Computed values

When an extra La atom in amorphous SnO2 (charge +3, mean over cells' lowest sites) is calculated with r²SCAN (remark: a learned potential made the glass), the Bader partial charge of lanthanum is 2.24 e and the total magnetisation is 0.0 Bohr magnetons.

We ran r²SCAN on La diffusion via vacancies in hexagonal tantalum disilicide in No. 180 (substitutional on the Si site, paired with V_Si) and found that its lanthanum Bader net charge in the minimum-energy state is 0.83 e, its La magnetic moment in the lowest-energy configuration is 0 Bohr magnetons, its defect-induced volume change upon relaxation, lowest-energy state is 14.7 Å³, its minimum La-Ta distance in the ground state is 2.64 Å and its minimum La-Si distance in the ground state is 2.83 Å.

We ran r²SCAN on Hf on La's site next to a vacancy of La in hexagonal La2O3 in P-3m1 (charge 0, on the O site with 4 La at 2.37 to 2.45 Å) and found that its QTAIM charge of a single La atom 3.4 Å away from the defect centre is 2.07 e, its Bader charge of one O atom 3.4 Å from the defect center (lower value of the 2 types at that distance) is -1.41 e, its Bader charge of one O atom 3.4 Å from the defect center (higher value of the 2 types at that distance) is -1.34 e, its q<sub>Bader</sub>(O) averaged over 2 atoms 3.5 Å from the defect center is -1.38 e, its Bader charge of one O atom 3.9 Å from the defect center (lower value of the 2 types at that distance) is -1.39 e and its Bader charge of one O atom 3.9 Å from the defect center (higher value of the 2 types at that distance) is -1.33 e.

We ran r²SCAN on an extra La atom in amorphous Ta50N32O18 (relaxed from the largest voids, mean over sites) (remark: a learned potential made the glass) and found that its Bader charge of La at its equilibrium site is 1.99 e, its V<sub>B</sub>(La), relaxed site is 18.1 Å³, its atomic magnetic moment of La at a local energy minimum is 0 Bohr magnetons and its shortest La–X distance (X = any atom), relaxed geometry is 2.38 Å.

We ran r²SCAN on La migration by the vacancy mechanism in IrAl in Pm-3m (on Ir's site, paired with a vacancy of Ir) and found that its QTAIM (Bader) net atomic charge of La at the saddle point is 1.19 e, its m_La at the TS is 0 Bohr magnetons, its relaxation volume at the saddle point is 22.2 Å³, its closest La-Ir contact in the saddle-point configuration is 2.41 Å and its closest La-Al contact in the saddle-point configuration is 2.90 Å.

We ran r²SCAN on the point defect La<sub>W</sub> in cubic tungsten mononitride in No. 221 and found that its partial charge on lanthanum from Bader analysis is 1.40 e, its La magnetic moment is 0 Bohr magnetons, its relaxation volume is 14.1 Å³ and its shortest La-N interatomic distance is 2.28 Å.